Calculated properties

Task: estimate the HSE06 hybrid DFT result for Ti on Hf's site in HfO2 (space group Pca21) (charge -1, spin 1/2, about C1 symmetry, nucleus: Hf with 7 O at 2.05 to 2.27 Å, 3.54 Å from the atom with the most spin) (remark: hardly checked against measurements for such a metal; the electron may be partly the host's own; the isotropic part lacks core polarization).
Answer: ¹⁷⁷Hf principal hyperfine coupling constant (smallest in magnitude) 4.43 MHz, ¹⁷⁷Hf principal hyperfine coupling constant (middle by magnitude) 4.64 MHz and largest-magnitude principal value of the ¹⁷⁷Hf hyperfine tensor 5.15 MHz